1. Co2NiTe6 [P-31m], sheet, 2 layers: DFT (r2SCAN) work function 4.9 eV